Simulation summary

Calculations on MgB7 (Imma) with MPB, on r²SCAN with the gap of HSE06 yield a minimum pitch between two waveguides at 1550 nm of 1257 nm. Calculations on YAsO3 (P21/c) (gap: HSE06, wavelength: 1550, height: 310) with MPB, on r²SCAN+rVV10 with the gap of HSE06 yield a minimum pitch between two waveguides at 1550 nm of 2370 nm. With MPB, on r²SCAN with the gap of HSE06, we obtain for Ag2HgGeSeS3 (Cm) a minimum pitch between two waveguides at 1550 nm of 1321 nm. With MPB, on r²SCAN with the gap of HSE06, we obtain for AgGaSi2As4 (I-4) a minimum pitch between two waveguides at 1550 nm of 881 nm. With MPB, on r²SCAN with the gap of HSE06, we obtain for Ag2ZnSiTe4 (I-4) a minimum pitch between two waveguides at 1550 nm of 1224 nm. Calculations on MgMo2N2S2 (P-3m1) with MPB, on r²SCAN with the gap of HSE06 yield a minimum pitch between two waveguides at 1550 nm of 1004 nm. With MPB, on r²SCAN with the gap of HSE06, we obtain for NbNS (R-3m) a minimum pitch between two waveguides at 1550 nm of 904 nm. With MPB, on r²SCAN with the gap of HSE06, we obtain for Ag2Zn2GeSiTe6 (P1) a minimum pitch between two waveguides at 1550 nm of 1079 nm. With MPB, on r²SCAN+rVV10 with the gap of HSE06, we obtain for Hg3Se2S (C2) a minimum pitch between two waveguides at 1550 nm of 1168 nm. Calculations on LiBeSb (F-43m) with MPB, on r²SCAN with the gap of HSE06 yield a minimum pitch between two waveguides at 1550 nm of 1048 nm.